Al2HfSi in Cmcm by r²SCAN => density of states at the Fermi energy including spin-orbit interaction 0.29 per eV per atom, cohesive energy including spin-orbit coupling 4.81 eV/atom